DFT results

| crystal | symmetry | case | functional | result |
|---|---|---|---|---|
| TiTaNb2C4(1 1 0) surface | #99 | 8.8 Å film | DFT-r2SCAN | WF 3.55 eV |
| Cd3SSe2(0 1 0) surface | #44 | 19.1 Å film | HSE06@PBE | calculated bandgap 1.85 eV |